Simulation summary

Crystal  Symmetry  Case  Functional  Remark  Result
orthorhombic H4PtSr  Immm  applied [001]–[100] shear of +2.25%  PET-OMat-S (machine-learned potential)  -  strain energy 0.227 meV atom⁻¹; τ 0.235 GPa
monoclinic B2K4LiNaP4  Cm  -  GW (G0W0 from HSE06)  -  calculated bandgap 3.30 eV
cubic AlIn3O  Pm-3m  lattice fixed to that of Sc3AlO  MACE-MPA-0 (machine-learned potential)  -  K_0 30 GPa
orthorhombic MgO3Sn2  Pmn2_1  biaxially strained by -1% in the (001) plane  BLYP  -  hole conductivity effective mass (directional harmonic mean) 0.555 mₑ
KGaBiH  P3m1  -  r2SCAN50  doubtful  calculated lowest direct bandgap 2.554 eV
tetragonal AlIn4P3Sb2  I-4m2  -  vdW-DF2  without LO-TO splitting  maximum zone-center phonon frequency (no LO-TO splitting) 302 cm⁻¹
rhombohedral As2S2Se  R3m  lattice fixed to that of Sb2S2Se  v2-sregTM  doubtful  hole conductivity effective mass (directional harmonic mean) 0.881 mₑ
trigonal MgO6Si2Zn  P3m1  -  MACE-MPA-0 (machine-learned potential)  -  formation energy -2.12 eV atom⁻¹
Sc2Te2ClBr  Cm  -  LDA  doubtful: it includes the strain energy of another functional's geometry  formation energy -1.51 eV atom⁻¹
orthorhombic Ge3InO  Cmcm  -  GGA-PBEsol  -  DOS within ~0.2 eV of E_F 0.368 states/eV per atom
rhombohedral Hg3Mg2SSe4  R3m  -  PET-OMat-S (machine-learned potential)  -  C44 13.46 GPa; Poisson's ratio ν_H in the Hill approximation 0.343; longitudinal sound speed in the polycrystalline material 3.306 km/s; transverse acoustic velocity v_T in polycrystalline form 1.615 km/s; θ_D from the mean sound velocity 176.8 K
monoclinic CaCu4MgSb4Sr2  C2/m  biaxially strained by -0.5% in the (001) plane  PET-OMAD-S (machine-learned potential)  -  strain energy 0.348 meV atom⁻¹; average in-plane stress (σ_xx + σ_yy)/2 (tensile > 0) -0.514 GPa
orthorhombic AuFeZr2  Pmc2_1  -  PET-OMat-S (machine-learned potential)  -  formation energy -0.33 eV atom⁻¹
tetragonal Br5Cs2IMo  I4mm  biaxially strained by -1.5% in the (001) plane  MACE-MPA-0 (machine-learned potential)  -  V/N 38.3 A^3/atom
tetragonal AsInMgSn  P4mm  -  SevenNet-l3i5 (machine-learned potential)  without LO-TO splitting  maximum zone-center phonon frequency (no LO-TO splitting) 191 cm⁻¹
hexagonal CIn2N2O2  P6_3/mmc  -  SCAN  -  V/N 12.5 A^3/atom
K2NiF4-type O4Sr2V  -  -  TPSS  -  net magnetic moment μ 0.13 Bohr magnetons per atom
tetragonal O8SnTi2Zr  P422  -  mTASK  -  photon energy at which the absorption coefficient reaches 10 μm⁻¹ 4.537 eV; R(589 nm) 15.34 %; index of refraction n for 589 nm light 2.287; extinction coefficient at 589 nm 0.000; index of refraction n for 193 nm light 2.727; extinction coefficient at 193 nm 1.074
tetragonal Co3LuPu4  I4/mcm  -  r²SCAN  doubtful  V/N 20.7 A^3/atom
monoclinic BrI2Na3  Cc  -  GGA-PBEsol  -  formation energy -1.41 eV atom⁻¹
tetragonal AsF5Fr2O  I4mm  -2.4% [110] uniaxial strain, lateral dimensions fixed  HISS  -  calculated bandgap 6.13 eV
monoclinic Nb3Ta7  C2/m  -  PET-MAD-S 1.6 (machine-learned potential)  without LO-TO splitting  maximum zone-center phonon frequency (no LO-TO splitting) 170 cm⁻¹
monoclinic GaIn3S3Te  Pm  -  r²SCAN  -  a 4.883 angstrom; lattice constant b 4.002 angstrom; lattice parameter c 10.69 angstrom; D_calc 5.072 g/cc; nearest-neighbor distance averaged over all atoms 2.515 angstrom; angle between the a and c axes of the conventional cell 90.81 °
tetragonal Cu3MoTi4  P4/mmm  -2.4% uniaxial deformation along [100]  r²SCAN  -  V/N 14.7 A^3/atom
orthorhombic AlNbO4  P2_12_12  biaxially strained by -1% in the (100) plane  SevenNet-l3i5 (machine-learned potential)  -  V/N 10.5 A^3/atom
orthorhombic CaPPd  Pmc2_1  -  PBEsol+DMFT  -  long-time d-shell moment in the paramagnet (maximum over sites) 0.012 μ_B; instantaneous d-shell moment (maximum over sites) 0.693 μ_B
tetragonal Br6K2Te  I4/m  -  HSE  -  formation energy -1.13 eV atom⁻¹
rhombohedral IrLu3O  R-3c  -  GGA-PBEsol  -  V/N 18.2 A^3/atom
tetragonal CdNi2Ta  P4/mmm  -  mBEEF  -  DOS within ~0.2 eV of E_F 0.425 states/eV per atom; average band velocity magnitude at E_F 4.651 10⁵ m/s
LaCrO4  I41/a  on the lattice of LaMoO4  r²SCAN  -  DOS within ~0.4 eV of E_F 0.282 states/eV per atom; spin polarization around the Fermi energy 99.98 %; largest local spin magnetic moment μ_spin 0.990 μ_B
monoclinic BiO3Sr  P2_1/c  -  GGA-PBEsol  -  calculated bandgap 0.38 eV
orthorhombic Ga4N2PSb  Amm2  -  HSE  -  DOS within ~0.2 eV of E_F 0.095 states/eV per atom